First-principles data

RPBE//r²SCAN+rVV10 run on O-terminated TiN(111) with 1 ML O on the sites of the next N layer and H on 1/3 of the O atoms, dicarbonyl(cyclopentadienyl)cobalt adsorbed, 0.93 nm² cell (remark: not checked against measurements) finished: molecular adsorption energy (negative if bound) = 0.13 eV
optB88-vdW//r²SCAN+rVV10 run on amorphous HfO2 with 6.7×10¹⁴ OH/cm², reaction O-[C4H12NSi]* + Hf(OiPr)4 → O-Hf(OiPr)3* + [C4H12NSi]OiPr (Hf(OiPr)4 = tetraisopropoxohafnium) at a full inhibitor layer of bis(dimethylamino)dimethylsilane (bound by SiMe2(NMe2)2 + H* → SiC4H12N* + C2H7N; 1.7 per nm²), 1.19 nm² cell (remark: not checked against measurements; crowded by its periodic images; one patch of a glass that a learned potential made) finished: activation barrier (from the adsorbed state) = 2.05 eV
transition-state theory on HSE06-D3(BJ)//r²SCAN+rVV10 run on amorphous SiO2 with 4.1 OH per nm², reaction O-[C4H12NSi]* + Mo(NMe2)4 → O-Mo(NMe2)3* + [C4H12NSi]NMe2 (Mo(NMe2)4 = tetrakis(dimethylamido)molybdenum) at a full inhibitor layer of bis(dimethylamino)dimethylsilane (bound by SiMe2(NMe2)2 + H* → SiC4H12N* + C2H7N; 2.1 per nm²), 1.45 nm² cell, gas at 10 Pa (remark: not checked against measurements; from a constrained structure, not a true saddle; one patch of a glass that a learned potential made; the slab has a lower form; with estimated vibrations) finished: log10 of the rate constant of the reaction from the adsorbed state in s⁻¹ (250 °C) = -20.7